Calculated properties

When C10H10Br2N2Pd [C2/m, No. 12] ((100) in-plane biaxial strain of -2%) is calculated with r²SCAN+rVV10, the strain energy per atom is 0.678 meV per atom and the mean in-plane stress σ∥ (positive = tensile) is -0.456 GPa. We ran HSE06 on Sr2HfO4 [I4/mmm] (at 15 GPa) and found that its computed bandgap energy is 5.35 eV. When USSe [Pnma, No. 62] (ε = +1.5% along [100], all other strain components zero) is calculated with r2SCAN, the magnetization M is 0.67 μB per atom. As measured, unstrained USSe (PbCl2 type, Pnma) has a saturation moment per atom of 0.333 μB. When SrCrF6 [Fm-3m, No. 225] is calculated with r2SCAN, the enthalpy of formation is -3.29 eV/atom. We ran r2SCAN on Sc3S2 [R-3m] (-4.5% biaxial strain in the (10-10) plane) and found that its strain energy per atom is 48.58 meV per atom and its mean in-plane stress σ∥ (positive = tensile) is -8.729 GPa. We ran HSE06 on Li2SiF6 [P321] (on the lattice of Li2GeF6) (remark: doubtful) and found that its hole conductivity effective mass (directional harmonic mean) is 4.919 m0. When PbIn2SnO6 [R-3, No. 148] is calculated with PBEsol, the average volume per atom is 15.8 Å^3/atom. We ran HSE06+D3(BJ) on Ca2CrO3Br [P4/nmm, No. 129] (remark: not the ground state) and found that its computed bandgap energy is 3.65 eV.